Calculated properties

formula & system & theory & remark & weakest principal silicon-29 hyperfine coupling [MHz] & middle principal silicon-29 HFC value by magnitude [MHz] & largest-magnitude principal component of A(²⁹Si) [MHz] \\
\hline
diamond cubic Si & Al_i, charge +2, spin 1/2, about Td symmetry, nucleus: Si with 4 Si at 2.35 to 2.36 Å, 4.54 Å from the atom with the most spin, mean of 12 alike & HSE06 & the isotropic part lacks core polarization & -2.12 & -2.24 & -5.07 \\